PBEsol ΔSCF on r2SCAN+rVV10 geometries run on bare, unpassivated (-111) surface of the monoclinic polymorph of ZrO2, F atom (bonded to W; F-W 1.83 Å; one of 2 alike) of intact adsorbed WF6, coverage 0.75 per nm² (remark: not checked against measurements; at best metastable, as a reacted form is lower; less sure, as electrons probably drifted into a level that the hole pulls down) finished: F 1s core-electron binding energy shift (ΔCEBE) relative to F bound to W in an isolated WF6 molecule = -2.29 eV